First-principles data

In7GaAs4Sb4 [Pm] by OFR2 -> calculated electronic gap between occupied and empty levels 0.000 eV
barium calcium silicide Ba5CaSi12 [R3m, no. 160], middle pair by r²SCAN -> minimum distance between the two calcium atoms 4.954 angstrom
sodium chromium hydride Na3CrH6 [R-3, no. 148], cadmium-on-chromium substitution (Cd_Cr), 1 in 7 by optPBE-vdW (remark: doubtful: it includes the strain energy of another functional's geometry) -> ΔE_sub 3.0 eV
IrCuB [Fdd2] by DFT-LDA (remark: doubtful: it includes the strain energy of another functional's geometry) -> E_form -0.2 eV/atom
TaVW4 [P4/mmm], neutral Ta-on-W antisite (next to 4 Ta, 1 V and 9 W), 24-atom cell by GGA-PBEsol -> DOS near E_F (about ±0.4 eV) 0.533 states/eV per atom
Y-Ir-Ga compound Y4Ir4Ga [C2/m, no. 12], neutral antisite gallium on the iridium sublattice (Ga_Ir) (9-fold site), 27-atom cell, from the pure elements by GGA-PBEsol -> formation energy 0.1 eV
Y8Si5As [I-4, no. 82], neutral silicon vacancy (V_Si) (site 1 of 2), 28-atom cell by HSE -> DOS near E_F (about ±0.4 eV) 0.624 states/eV per atom
La-Al-Sn compound La14AlSn [P4/mmm, no. 123] by BLYP -> DOS near E_F (about ±0.4 eV) 1.397 states/eV per atom
Ca-Rh-Cu compound Ca3RhCu [P21/m, no. 11] by PET-OMat-S (machine-learned potential) -> average volume per atom 25 Å^3/atom
Mg-Ni compound MgNi3 [P-4m2, no. 115], neutral antisite magnesium on the nickel sublattice (Mg_Ni) (16-fold site), 24-atom cell by r²SCAN -> DOS near E_F (about ±0.4 eV) 0.908 states/eV per atom
NbSi4C5 [I-4m2, no. 119], neutral carbon vacancy (V_C) (site 3 of 3), 50-atom cell, from the pure elements by PET-OMat-S (machine-learned potential) -> formation energy 1.2 eV
Mg-Zr-Rh-Ni compound MgZrRhNi [F-43m, no. 216], neutral antisite zirconium on the magnesium sublattice (Zr_Mg), 32-atom cell by r²SCAN -> DOS near E_F (about ±0.4 eV) 0.660 states/eV per atom
Au-Cu-Sn-Bi compound AuCu5Sn3Bi3 [P3m1, no. 156], neutral copper vacancy (V_Cu) (site 4 of 5), 36-atom cell by r²SCAN -> DOS near E_F (about ±0.4 eV) 0.389 states/eV per atom
CsKAc2Cl8 [Imma] by r²SCAN -> conduction-band effective mass 1.06 m_0
strontium orthostannate [P42/ncm, no. 138] by HSE (remark: doubtful: it includes the strain energy of another functional's geometry) -> E_form -2.5 eV/atom
yttrium niobate [P2/c, no. 13], (010) surface plane, 16.2 Å film by BLYP -> IP 6.7 eV
Al2BP2As [I-4m2, no. 119], (100) surface plane, 5.5 Å film by GGA-PBEsol -> surface energy σ 1.0 J m⁻²
lanthanum yttrium scandium oxide La2YScO6 [P-6m2, no. 187] by HSE -> mass per unit volume 4.321 g/cm^3, ⟨d_NN⟩ 2.261 angstrom, unit cell dimension a 6.051 angstrom, lattice parameter c 6.152 angstrom, average distance between Sc and its 6 nearest neighbours 2.215 angstrom, average distance between Y and its 6 nearest neighbours 2.270 angstrom
ruthenium palladium phosphide RuPdP [F-43m, no. 216] by MACE-MPA-0 (machine-learned potential) -> isotropic shear modulus μ (Hill approximation) 65.18 GPa, modulus of elasticity (Hill average) 176.9 GPa, elastic stiffness c11 361.5 GPa, elastic stiffness c12 129.0 GPa, elastic stiffness c44 43.34 GPa, Poisson's ratio (Voigt–Reuss–Hill average) 0.357
Ru-Co-Ni compound RuCo2Ni2 [C2/m, no. 12], (001) surface plane, 10.6 Å film by PBEsol+DMFT -> calculated band gap 0.0 eV
Ti3PdAl2 [Cmmm], (100) surface, 9.5 Å film by HSE -> electron work function 4.0 eV
Ca5PdAg4 [P4/mmm], (101) surface, 7.1 Å film by r2SCAN+D3(BJ) -> DOS near E_F (about ±0.2 eV) 0.444 states/eV per atom
In7AlAs5Sb3 [Pm, no. 6], tellurium-on-arsenic substitution (Te_As) (site 1 of 5), 1 in 10 by mBEEF (remark: doubtful: it includes the strain energy of another functional's geometry) -> ΔE_sub 0.3 eV
lanthanum aluminum sulfide LaAlS3 [R-3c, no. 167] by r²SCAN -> E_form -1.8 eV/atom